Q: What does DFT (LDA) give for the (010) surface of Ti7Rh (Immm) (11.2 Å film)?
A: The electronic density of states near the Fermi level (within about 0.2 eV) is 1.566 states/eV per atom.

Task: estimate the DFT-r2SCAN result for Pb substituting for Zn (site 1 of 2) in 4H-ZnS (P63mc) (1 in 16).
Answer: unit cell dimension a 3.843 Å, cell length c 12.73 Å, average of the 4 shortest interatomic distances from the doping site 2.721 Å and change in average atomic volume 3.932 %

Task: estimate the DFT-PBEsol result for Br substituting for S (Br_S) (next to 1 Mg and 3 Y) in CrMg2S8Y3 (R-3m) (on 1 of 16 sublattice sites).
Answer: calculated largest gap near E_F 0.664 eV and calculated gap between the highest occupied and lowest unoccupied levels 0.000 eV

Task: estimate the DFT-HSE06 result for Pb substituting for Zn (Pb_Zn) in stannite CZGeS (I-42m) (on 1 of 4 sublattice sites).
Answer: calculated largest gap near E_F 0.937 eV and calculated gap between the highest occupied and lowest unoccupied levels 0.937 eV
Experimentally, undoped Cu2ZnGeS4 (stannite, I-42m) has a band gap of 2.25 eV (300 K, direct).